{"formula": "Zr13Mg4O30", "sg": "P-1, #2", "xc": "DFT (r2SCAN)", "formation enthalpy [eV per atom]": -3.54}
{"formula": "Ta4CN3", "sg": "P-6m2, #187", "case": "spin-orbit: if heavy", "xc": "the bands' velocities (r2SCAN, with PBEsol's spin-orbit correction)", "Drude plasma energy at the r2SCAN level, with any correction for the spin-orbit interaction [eV]": 3.80}
{"formula": "chalcopyrite BeCN2", "xc": "HSEsol", "magnetization M [μB per atom]": 0.00}
{"formula": "Al4GaAs5", "sg": "R3m, #160", "xc": "TASK", "computed bandgap [eV]": 2.20}